DFT results

## V_N near the interface of SiO2 and Si3N4, with SiO2 on top, a-Si3N4 side, 0.7 Å from interface 1, site with 3 Si nearest neighbors
r2SCAN results
remark: one site in one model; shallow levels aren't counted; the defect moves or rebonds away from this site
stable charge state at the VBM of amorphous Si3N4: 1 e
charge state of lowest formation energy at the conduction band minimum of amorphous Si3N4: -1 e